compound & symmetry & method & electron effective mass [m_0] \\
\hline
Fr3NpF6 & C2/m & r2SCAN meta-GGA & 0.42 \\
NdKSiSe4 & P21 & r2SCAN+rVV10 & 1.20 \\
Nb4Na2O11 & Cc & r2SCAN meta-GGA & 1.70 \\
C11H11ClNO5Re & Pc & r2SCAN+rVV10 & 3.10 \\
Tl2CsBrF2 & P21/m & r2SCAN+rVV10 & 0.85 \\
C10H14Br2ClN & P-1 & r2SCAN+rVV10 & 4.50 \\
TiSe2O5 & C2/c & r2SCAN+U+rVV10 & 1.30 \\
InLuFr2I6 & Fm-3m & r2SCAN+rVV10 & 0.42 \\
BaSrLaBiO6 & P222 & r2SCAN meta-GGA & 0.56 \\
Sr6AmO8 & Fm-3m & r2SCAN meta-GGA & 5.00 \\
FeCuKSe2 & I-4m2 & r2SCAN meta-GGA & 1.30 \\
ZnLi6Br8 & Fm-3m & r2SCAN meta-GGA & 0.45 \\
Ba2TeO5 & C2 & r2SCAN meta-GGA & 0.61 \\
V4O5F7 & P1 & r2SCAN+U & 4.00 \\
PbRhCsH6 & P3m1 & r2SCAN meta-GGA & 0.81 \\
PuPdKS3 & Cmcm & r2SCAN meta-GGA & 6.80 \\